Simulation summary

| formula | symmetry | method | remark | result | lab value |
|---|---|---|---|---|---|
| Rb2GaBrF4 | P4/mmm | DD-r2SCANH with spin-orbit coupling | - | calculated bandgap 6.2 eV | - |
| Ca4Si9O19F6 | P2, monoclinic | r2SCAN meta-GGA | - | volume 14 Å³ per atom | - |
| KThSe4 | Pmmm, orthorhombic | r2SCAN+rVV10 | - | volume 30 Å³ per atom | - |
| Sr3PbO4 | Pm-3m, cubic | r2SCAN meta-GGA | - | electron density-of-states effective mass 1.645 m₀; smallest principal value of the conduction-band effective mass tensor 0.489 m₀; m*e along the heaviest axis 0.489 m₀; CB to CB+1 separation ΔE at the CBM k-point 0.00 eV; hole DOS mass 0.193 m₀; hole effective mass in the lightest direction 0.202 m₀ | - |
| K2LiAlAs2 | Pmmn, orthorhombic | r2SCAN+rVV10 | - | calculated minimum direct band gap 0.71 eV | - |
| Na2Zn2AsP | Pmmn, orthorhombic | r2SCAN meta-GGA | - | frequency of the highest optical mode at q = 0 neglecting LO–TO splitting 350 1/cm | - |
| Na6HSe2F | Fm-3m, cubic | G0W0 from r2SCAN, before the exciton | - | calculated fundamental gap from G0W0 without electron–hole interaction 5.48 eV | - |
| zircon-type LuAsO4 | - | r2SCAN meta-GGA | - | crystallographic density Dx 6.86 g/cm^3; decomposition energy ΔEd (compound minus competing phases) -210 meV per atom | - |
| Li2Pt2CuZn | P-6m2 | DFT (PBEsol) | - | crystallographic density Dx 11.27 g/cm^3; N(EF) 0.224 per eV per atom | - |
| ScMgCu4 | F-43m, cubic | r2SCAN meta-GGA | - | width of the spectral range with hyperbolic behavior 0.00 eV; chroma 5; CIE 1976 lightness (L*) 82; a* 4; CIELAB b* 3; minimum ħω_p over polarizations 4.75 eV | - |
| PbFCl-type BaHBr | - | HSE06 hybrid DFT | - | calculated bandgap 4.1 eV | - |
| PbHfO3 | R3m, rhombohedral | DD-r2SCANH with spin-orbit coupling | - | offset of the lowest direct gap above the band gap computed with DD-r²SCANH 0.00 eV | - |
| BaCaLu2F10 | I4/mmm | r2SCAN meta-GGA | - | high-frequency dielectric constant ε∞ 2.45; minimum optical vibrational frequency 49 1/cm; highest phonon frequency 527 1/cm | - |
| SrPbO2 | C2/c, monoclinic | r2SCAN meta-GGA | - | total magnetic moment per atom 0.0 μB/atom | - |
| KNaB2O4 | R3, rhombohedral | HSE06 hybrid DFT | - | calculated bandgap 6.0 eV | - |
| LiTiPtIn | F-43m, cubic | r2SCAN meta-GGA | - | crystallographic density Dx 9.56 g/cm^3; decomposition energy ΔEd (compound minus competing phases) -63 meV per atom; cohesive energy (E_coh) 4.34 eV/atom | - |
| KPdBi | Cmcm | r2SCAN+rVV10 | - | formation energy from the elements -0.4 eV/atom | - |
| Li2UF6 | P321, trigonal | r2SCAN+U | - | formation energy from the elements -3.6 eV/atom | - |
| ScRu2 | Fd-3m, cubic | r2SCAN meta-GGA | the magnetic order is undecided | maximum local magnetic moment 0.20 μB; μ0M 0.07 T; absolute spin polarisation at the Fermi level 39 %; energy of the lowest non-ferromagnetic order relative to the ferromagnetic state 3 meV per magnetic atom | - |
| Pd4Be3 | P4/mmm, tetragonal | DFT (PBEsol) | - | resistivity ρ at 300 K 5 uOhm cm | - |
| V2SnC MAX phase | P63/mmc, hexagonal | r2SCAN meta-GGA | - | volume 13 Å³ per atom | - |
| PbBrCl | P21/m, monoclinic | r2SCAN meta-GGA | - | formation energy from the elements -1.2 eV/atom | - |
| TlGaS2 | I4/mcm, tetragonal | HSE06 hybrid DFT | - | formation energy from the elements -0.7 eV/atom | - |
| AcMgSnH | P4/nmm, tetragonal | r2SCAN+rVV10 | - | crystallographic density Dx 6.78 g/cm^3; cohesive energy (E_coh) 3.60 eV/atom; N(EF) 0.031 per eV per atom | - |
| CsTiI3 | P63/mmc, hexagonal | r2SCAN+rVV10 | - | calculated minimum direct band gap 0.89 eV | - |
| HgCdV4O12 | P-1, triclinic | r2SCAN meta-GGA | - | hole effective mass in the heaviest direction 5.66 m₀; energy separation between the highest and second-highest valence bands at the VBM k-point 0.31 eV; closest approach in energy of the next band to the lowest conduction band in the vicinity of the CBM 0.11 eV; minimum VB1–VB2 splitting over states near the VBM 0.29 eV; magnitude of the exchange splitting of the conduction band edge 0.00 eV; energy separation between the VBM and the opposite-spin valence band edge 0.00 eV | - |
| Rb2PtICl3 | Amm2, orthorhombic | HSE06 hybrid DFT | - | calculated minimum direct band gap 2.65 eV | - |
| SrTaO3 | I4/mcm, tetragonal | r2SCAN meta-GGA | - | calculated bandgap 0.0 eV | - |
| sillenite Bi12SiO20 | - | r2SCAN meta-GGA | - | average electron effective mass 0.84 m₀ | electron mass = 14 m_e (photocarrier kinetic response) |
| CsSbSe2 | Cm | r2SCAN meta-GGA | - | crystallographic density Dx 4.36 g/cm^3; decomposition energy ΔEd (compound minus competing phases) 78 meV per atom; cohesive energy (E_coh) 2.84 eV/atom | CsSbSe2 (P21/c): density = 4.92 g/cm³ (direct density measurement) |
| SnWO4 | I41/a | r2SCAN with independent particles and HSE06's gap, where absorption reaches 1 per μm | by direct transitions alone, 0.17 eV above the indirect gap | E(α = 1 μm⁻¹) 3.39 eV | - |
| TeF4 | P212121, orthorhombic | HSE06 hybrid DFT | - | calculated minimum direct band gap 5.82 eV | - |